compound  symmetry  method  result
Bi2CdS4  #122  HSE06  calculated direct gap Eg^dir 1.92 eV
BaSrCaP2  #156  r2SCAN  r2SCAN electronic dielectric constant 6.10